Calculations on an O atom (bonded to 3 Ga at 1.85 to 1.92 Å) in InGaZnO₄ (amorphous, low density, 5.24 g/cm³) (defect-free, quenched sample 2) with r²SCAN (remark: such values missed their lab check; a learned potential made the glass) yield a C_Q(¹⁷O) of 5.90 MHz and an EFG asymmetry parameter η of 0.15.